Calculated properties

LAK on r2SCAN geometries run on amorphous In-Ga-Zn-O (In:Ga:Zn = 1:3:6), O atom (bonded to 1 Ga and 2 Zn; 3.89 Å from the defect) at interstitial H (charge +1; as a hydroxyl; nearest metals Zn at 2.4 Å, Ga at 2.5 Å, Zn at 2.6 Å, Zn at 2.8 Å and Zn at 2.9 Å) (remark: such values missed their lab check; a learned potential made the glass) finished: ¹⁷O quadrupole coupling constant (C_Q) = 4.63 MHz
LAK on r2SCAN geometries run on a-InGaO (In:Ga = 1:2), O atom (bonded to 2 In and 2 Ga; 3.91 Å from the defect) at an O vacancy holding one H (charge +1; as H on metal; the missing O was bonded to 1 In and 2 Ga; nearest metals Ga at 1.9 Å, Ga at 2.0 Å, In at 2.3 Å, In at 3.3 Å and Ga at 3.5 Å) (remark: such values missed their lab check; a learned potential made the glass) finished: ¹⁷O quadrupole coupling constant (C_Q) = 3.22 MHz